Computed values

compound, system, method, remark, quadrupole coupling C_Q of ⁶⁷Zn [MHz]
"amorphous mixed oxide of indium, gallium and zinc in the atomic proportions 1:3:6", "Zn atom (bonded to 4 O; 3.05 Å from the defect) at interstitial H (charge +1; as a hydroxyl; nearest metals Zn at 2.4 Å, Zn at 2.5 Å, Zn at 2.7 Å, Ga at 2.9 Å and In at 2.9 Å)", LAK on r²SCAN geometries, such values missed their lab check; a learned potential made the glass, -14.9